First-principles data

1. Na2ZrI6 [R-3, No. 148], Te_I: r²SCAN+rVV10 total Huang-Rhys (HR) factor of the defect centre 40.6, emission FWHM at room temperature 0.45 eV